Calculated properties

Within LAK on r2SCAN geometries, an O atom (neighbours Zn at 1.93 Å (which has 4 O), In at 2.10 Å (5 O), In at 2.20 Å (6 O); 2.71 Å from the defect) at an O vacancy (charge +1; the missing O was bonded to 1 In, 1 Ga and 1 Zn; nearest metals In at 2.3 Å, Zn at 2.3 Å, Ga at 2.6 Å, Zn at 3.2 Å and Ga at 3.6 Å) in amorphous 1:3:2 indium-gallium-zinc oxide (remark: not checked against measurements; a learned potential made the glass; it may ionize in a larger cell; this form is never the stable one in HSE06) is found to have a ¹⁷O a<sub>iso</sub> of -59.9 MHz, a ¹⁷O hyperfine tensor eigenvalue closest to zero of -49.3 MHz, an intermediate-magnitude principal value of the ¹⁷O hyperfine tensor of -49.7 MHz and a largest-magnitude principal value of the ¹⁷O hyperfine tensor of -80.6 MHz.